Calculated properties

The (110) facet of β-mercury sulfide (d_slab = 4.2 Å) was studied in MACE-MPA-0+D3(BJ) (machine-learned potential), where its surface energy equals 0.30 J/m2.
Within PET-OMat-S (machine-learned potential), Cd₂HgS₂Se (space group P3m1, no. 156) is found to have a formation energy of -0.48 eV/atom.
A neutral Si-on-Sn antisite (site 2 of 3) in Sn3Si3N8 (space group Pm) (28-atom cell) was studied in DFT-r2SCAN, where its mean outward shift of the defect site's first shell of neighbours equals -0.247 Å and its largest shift of a host atom equals 0.360 Å.
Within PBE+D3(BJ), neutral V_{S} in Sn₂TiSSe₅ (space group P3m1, no. 156) (36 atoms per supercell) is found to have a mean outward shift of the defect site's first shell of neighbours of 0.008 Å and a largest shift of a host atom of 0.689 Å.
Within DFT-PBE, Al2NP (space group Cm) (under -2.25% of biaxial strain in the (10-10) plane (on the ordered crystal's own axes)) is found to have a lattice constant a of 6.143 Å, a lattice constant b of 3.411 Å and a lattice constant c of 5.664 Å.
A neutral Si vacancy (site 1 of 2) in Si3Ge5 (space group P-42m) (under -1% of biaxial strain in the (001) plane, 32-atom cell, Si-rich) was studied in DFT-PBE, where its formation energy equals 2.52 eV.
Within SevenNet-l3i5 (machine-learned potential), ordered Mg₀.₅Zn₀.₅Sc₂O₄ (space group F-43m, no. 216) is found to have a shear modulus (Hill average) of 67.78 GPa, a Young's modulus (Hill average) of 175.3 GPa, an elastic constant C11 of 209.7 GPa, an elastic constant C12 of 106.6 GPa, an elastic constant C44 of 81.41 GPa and a highest zone-centre vibration of the computed cell of 588.2 cm⁻¹.
A 2D form of AgP₂BiS₆ was studied in DFT-PBE (remark: doubtful), where its ionization potential equals 6.24 eV.
Sn substituting for Mg in MgLaGa (space group P31m) (1 in 9) was studied in r²SCAN+rVV10, where its density of states within about 0.4 eV of the Fermi level equals 0.508 states/eV per atom.
Within DFT-r2SCAN, Se substituting for Te in CdHgSTe (space group R3m) (1 in 7) (remark: doubtful: it includes the strain energy of another functional's geometry) is found to have a substitution energy of -0.46 eV.
Within DFT-r2SCAN, the (100) facet of ordered ZnS₀.₈Se₀.₂ (space group Imm2, no. 44) (d_slab = 3.8 Å) is found to have a mean distance to the nearest neighbour of 2.259 Å, a distance between the film's outermost nuclei of 2.731 Å and a shortest distance between two atoms of 2.243 Å.
P_{Se} (next to 3 Nb) in WNbS₂Se₂ (space group P3m1, no. 156) (substituted fraction x = 1/8) was studied in GFN1-xTB (tight binding), where its density of states within about 0.4 eV of the Fermi level equals 0.599 states/eV per atom.
Zn₂CuNi (space group Pmmm, no. 47) (in-plane biaxial strain of -2.4%, (010)-oriented, i.e. {001} in the tetragonal setting) was studied in DFT-PBE, where its lattice constant a equals 2.633 Å, its lattice constant b equals 3.562 Å and its lattice constant c equals 5.303 Å.
Mo₃ZrTe₈ (space group Pm, no. 6) was studied in rVV10, where its density of states within about 0.4 eV of the Fermi level equals 0.546 states/eV per atom.
Within LDA (VWN), ordered Sc₀.₅Al₀.₅N (space group P4/mmm, no. 123) is found to have a calculated band gap of 0.56 eV.
The (001) facet of platinum diarsenide (space group C2/m, no. 12) (d_slab = 16.6 Å) was studied in DFT-PBEsol, where its work function equals 4.70 eV.